vanadyl molybdate (No. 85); rVV10; ΔE_f: -2.30 eV atom⁻¹
B4As3P (No. 215); r2SCAN; ΔE_f: -0.19 eV atom⁻¹
InCd2CuSe4 (No. 8); PET-OMat-S (machine-learned potential); ΔE_f: -0.51 eV atom⁻¹
SnNbHfS6 (No. 146); HSE06+D3(BJ); ΔE_f: -1.15 eV atom⁻¹
TiSi3C4 (No. 115); LDA; ΔE_f: -0.14 eV atom⁻¹
Ga3BP4 (No. 160); r2SCAN+D3(BJ) (remark: doubtful: it includes the strain energy of another functional's geometry); ΔE_f: -0.33 eV atom⁻¹
TaScP (No. 129); RPA@r2SCAN; ΔE_f: -0.95 eV atom⁻¹
NbV5Sn2 (P-4m2); PET-OMat-S (machine-learned potential); ΔE_f: -0.06 eV atom⁻¹
ordered FeSi0.5Ge0.5 (No. 123); RPA@PBEsol (remark: doubtful: it includes the strain energy of another functional's geometry); ΔE_f: -0.08 eV atom⁻¹
TiZrHfS6 (No. 156); rVV10; ΔE_f: -1.59 eV atom⁻¹
MoTiTe4 (No. 59); rVV10; ΔE_f: -0.31 eV atom⁻¹
RhBaGeSi2 (No. 107); HSE06; ΔE_f: -0.61 eV atom⁻¹
GaAcF6 (No. 166); PBEsol; ΔE_f: -3.42 eV atom⁻¹
LiH3S2 (No. 12); rVV10; ΔE_f: -0.52 eV atom⁻¹
Co3Fe2Si (No. 164); r2SCAN; ΔE_f: -0.35 eV atom⁻¹
Sn2Ni5Ru (No. 139); r2SCAN; ΔE_f: -0.03 eV atom⁻¹